DFT results

## B2 TiCo (Pm-3m), -1.5% strain applied along the [111] axis
AM05 results
remark: doubtful
DOS near E_F (about ±0.2 eV): 1.346 states/eV per atom
⟨v_F⟩: 3.274 10⁵ m/s
E(ε) − E(0): 1.579 meV per atom
uniaxial tensile stress (negative in compression): -2.730 GPa

## Ge2SbGaTe5 (P3m1)
PBE results
DOS near E_F (about ±0.2 eV): 0.281 states/eV per atom

## HfTi2VSi4 (Pmmm)
r2SCAN results
DOS near E_F (about ±0.2 eV): 0.534 states/eV per atom

## Ag3Cu3Al2 (R-3m)
LDA results
DOS near E_F (about ±0.2 eV): 0.275 states/eV per atom

## Ba2PdO3 (Immm), under biaxial strain of -1.5% in the (001) plane
PBEsol results
DOS near E_F (about ±0.2 eV): 0.150 states/eV per atom
E(ε) − E(0): 5.561 meV per atom
direction-averaged in-plane stress σ_ip (positive for tension): -3.438 GPa

## MoReS3Se, 2D form, +1.5% uniaxial strain along the shortest lattice vector, other dimensions fixed
r2SCAN results
DOS near E_F (about ±0.2 eV): 0.494 states/eV per atom

## TaSn2Se6 (P-3m1), under biaxial strain of +2% in the (0001) plane
PBE+D3(BJ) results
DOS near E_F (about ±0.2 eV): 0.291 states/eV per atom
E(ε) − E(0): 7.816 meV per atom
direction-averaged in-plane stress σ_ip (positive for tension): 2.495 GPa

## TaNiAl2 (I-4m2)
rSCAN results
DOS near E_F (about ±0.2 eV): 0.716 states/eV per atom
⟨v_F⟩: 3.389 10⁵ m/s

## Ni3Os (I4/mmm), on the lattice of Ni3Fe
PBE results
DOS near E_F (about ±0.2 eV): 1.265 states/eV per atom
⟨v_F⟩: 2.329 10⁵ m/s
largest on-site spin moment: 0.000 μ_B

## TaTiRu2Rh2Co2 (Pmmm)
optB88-vdW results
DOS near E_F (about ±0.2 eV): 1.009 states/eV per atom

## CoCuSi4 (R-3m), pressure: 8 GPa
AM05 results
DOS near E_F (about ±0.2 eV): 0.262 states/eV per atom

## TiW (Cmmm)
WC results
DOS near E_F (about ±0.2 eV): 1.355 states/eV per atom
⟨v_F⟩: 4.161 10⁵ m/s

## CdSn2CuO4 (P4mm), pressure: 1 GPa
optB88-vdW results
remark: doubtful
DOS near E_F (about ±0.2 eV): 0.192 states/eV per atom

## NbMoS4 (P-6m2), +1.5% axial strain along [11-20] at fixed cross-section
GFN1-xTB (tight binding) results
DOS near E_F (about ±0.2 eV): 0.754 states/eV per atom
E(ε) − E(0): 1.632 meV per atom
uniaxial tensile stress (negative in compression): 1.860 GPa

## Zr2HfCN2 (I4/mmm)
RPBE results
DOS near E_F (about ±0.2 eV): 0.253 states/eV per atom

## BaSrSi4 (P2/m), under biaxial strain of +1.5% in the (010) plane
rSCAN results
DOS near E_F (about ±0.2 eV): 0.223 states/eV per atom